DFT results

[HSE06] Ga6P5As (P31m), (10-10) surface, 11.6 Å film: average nearest-neighbor distance = 2.342 angstrom, distance between the top and bottom atomic planes of the slab = 10.06 angstrom, smallest interatomic separation = 2.295 angstrom
[r²SCAN] tetragonal In4CuPd (I422), (100) face, slab thickness = 13.2 Å: average nearest-neighbor distance = 2.741 angstrom, distance between the top and bottom atomic planes of the slab = 12.25 angstrom, smallest interatomic separation = 2.702 angstrom
[r²SCAN] hexagonal InZnHf4C2 (P-6m2), (11-20) face, slab thickness = 4.9 Å: average nearest-neighbor distance = 2.325 angstrom, distance between the top and bottom atomic planes of the slab = 3.210 angstrom, smallest interatomic separation = 2.126 angstrom
[r²SCAN] rhombohedral Al2Zn2Pd3 (R-3m), (0001) face, slab thickness = 20.4 Å: average nearest-neighbor distance = 2.535 angstrom, distance between the top and bottom atomic planes of the slab = 18.80 angstrom, smallest interatomic separation = 2.487 angstrom
[r²SCAN] Ni3Sn (P63/mmc), (0001) surface, 4.2 Å film: average nearest-neighbor distance = 2.473 angstrom, distance between the top and bottom atomic planes of the slab = 2.596 angstrom, smallest interatomic separation = 2.414 angstrom
[r²SCAN] tetragonal Cu2Ge (P4/nmm), (100) face, slab thickness = 9.2 Å: average nearest-neighbor distance = 2.442 angstrom, distance between the top and bottom atomic planes of the slab = 7.454 angstrom, smallest interatomic separation = 2.392 angstrom
[GGA-PBEsol] InGaBi2 (C2/m), (110) surface, 4.3 Å film: average nearest-neighbor distance = 2.827 angstrom, distance between the top and bottom atomic planes of the slab = 3.691 angstrom, smallest interatomic separation = 2.775 angstrom
[GGA-PBEsol] PtZr2Si2Ge, (100)-oriented slab, thickness: approx. 8 Å, indexing: ordered cell, substitution: Ti for outermost Ge: average nearest-neighbor distance = 2.546 angstrom, thickness t measured between outermost atomic centres = 6.468 angstrom, minimum distance d_min from a substitution site to any atom in the rest of the slab = 2.548 angstrom
[r²SCAN] RuBiSb (P21/c), (100) surface, 11.4 Å film: average nearest-neighbor distance = 2.612 angstrom, distance between the top and bottom atomic planes of the slab = 9.657 angstrom, smallest interatomic separation = 2.532 angstrom
[r²SCAN] tetragonal Ti2HfSi2 (P4/mbm), (100) face, slab thickness = 6.9 Å: average nearest-neighbor distance = 2.538 angstrom, distance between the top and bottom atomic planes of the slab = 5.458 angstrom, smallest interatomic separation = 2.401 angstrom
[r²SCAN] tetragonal Rh4IrNb5 (P4/mmm), (110) face, slab thickness = 6.0 Å: average nearest-neighbor distance = 2.698 angstrom, distance between the top and bottom atomic planes of the slab = 4.117 angstrom, smallest interatomic separation = 2.671 angstrom
[GGA-PBEsol] MgIn4Ga4 (I4/mmm), (001) surface, 4.7 Å film: average nearest-neighbor distance = 2.827 angstrom, distance between the top and bottom atomic planes of the slab = 3.138 angstrom, smallest interatomic separation = 2.674 angstrom
[GGA-PBEsol] barium disilicide, (010)-oriented slab, approx. thickness 8 Å, Ca instead of the outermost Ba: average nearest-neighbor distance = 2.603 angstrom, thickness t measured between outermost atomic centres = 5.966 angstrom, minimum distance d_min from a substitution site to any atom in the rest of the slab = 2.979 angstrom
[r²SCAN] tetragonal Zn4O3S (I-42m), (100) face, slab thickness = 7.2 Å: average nearest-neighbor distance = 1.903 angstrom, distance between the top and bottom atomic planes of the slab = 5.795 angstrom, smallest interatomic separation = 1.768 angstrom
[HSE06] monoclinic InNaSi2O6 (C2/c), (001) face, slab thickness = 10.3 Å: average nearest-neighbor distance = 1.708 angstrom, distance between the top and bottom atomic planes of the slab = 9.906 angstrom, smallest interatomic separation = 1.550 angstrom
[r²SCAN] tetragonal Al2Au2Sr (I4/mmm), (100) face, slab thickness = 8.6 Å: average nearest-neighbor distance = 2.700 angstrom, distance between the top and bottom atomic planes of the slab = 6.325 angstrom, smallest interatomic separation = 2.542 angstrom
[HSE06+D3] rhombohedral sodium hexachloropalladate(IV) (R-3), two-dimensional structure, 1L: average nearest-neighbor distance = 2.420 angstrom, thickness t measured between outermost atomic centres = 2.706 angstrom, a-axis length = 6.701 angstrom
[HSE06] cubic IrSbTe (P213), (001) face, slab thickness = 6.4 Å: average nearest-neighbor distance = 2.572 angstrom, distance between the top and bottom atomic planes of the slab = 4.716 angstrom, smallest interatomic separation = 2.556 angstrom
[GGA-PBEsol] Pd2PtHf, (100)-oriented slab, ~10 Å thick ({110} of the parent tetragonal lattice), outermost Pd replaced by Cu: average nearest-neighbor distance = 2.684 angstrom, thickness t measured between outermost atomic centres = 7.656 angstrom, minimum distance d_min from a substitution site to any atom in the rest of the slab = 2.666 angstrom
[r²SCAN] tetragonal NiMoTiHf (P4mm), (110) face, slab thickness = 11.2 Å: average nearest-neighbor distance = 2.602 angstrom, distance between the top and bottom atomic planes of the slab = 9.141 angstrom, smallest interatomic separation = 2.528 angstrom
[r²SCAN] ε-tantalum nitride (P-62m), (10-10) face, slab thickness = 12.0 Å: average nearest-neighbor distance = 2.084 angstrom, distance between the top and bottom atomic planes of the slab = 10.19 angstrom, smallest interatomic separation = 2.041 angstrom
[r²SCAN] orthorhombic Cu5Pt6Sb (Immm), (001) face, slab thickness = 5.9 Å: average nearest-neighbor distance = 2.631 angstrom, distance between the top and bottom atomic planes of the slab = 4.250 angstrom, smallest interatomic separation = 2.592 angstrom
[r²SCAN] monoclinic Ag3Pt (C2/m), (010) face, slab thickness = 7.1 Å: average nearest-neighbor distance = 2.758 angstrom, distance between the top and bottom atomic planes of the slab = 5.695 angstrom, smallest interatomic separation = 2.605 angstrom
[r²SCAN] Ta2TiSiC4 (P3m1), (11-20) surface, 4.9 Å film: average nearest-neighbor distance = 1.937 angstrom, distance between the top and bottom atomic planes of the slab = 3.466 angstrom, smallest interatomic separation = 1.813 angstrom